Simulation summary

| Crystal | Space group | Case | Functional | Result |
|---|---|---|---|---|
| chalcopyrite ZnGeAs2 | I-42d | Sn substituting for As, 1 in 16 | r²SCAN | cell parameter a 5.683 Å; lattice constant c 11.34 Å; mean dopant–neighbour distance over the 4 closest atoms 2.598 Å; relative change in volume per atom 1.542 % |
| rhombohedral Ba<sub>4</sub>O<sub>3</sub> | #166 | - | r²SCAN | cell parameter a 3.947 Å; lattice constant c 40.82 Å |